cubic Y2O3 in Ia-3, interstitial Ru, with the pure elements as reservoirs / hybrid DFT (HSE06) (remark: a lower state may be missing; an unsure finite-size correction; a hybrid suits this metal reservoir poorly; not checked against measurements) / formation energy with Fermi level at valence band top (charge +5): -5.06 eV
amorphous indium-gallium oxide (3:1 In:Ga), Ga atom (bonded to 5 O; 3.26 Å from the defect) at an O vacancy holding one H (charge +1; as H on metal; the missing O was bonded to 1 In and 2 Ga; nearest metals Ga at 2.1 Å, In at 2.3 Å, Ga at 2.7 Å, Ga at 3.3 Å and In at 3.5 Å) / DFT (r2SCAN) (remark: such values missed their lab check; a learned potential made the glass) / quadrupole coupling C_Q of ⁷¹Ga: 9.2 MHz / field-gradient asymmetry η: 0.73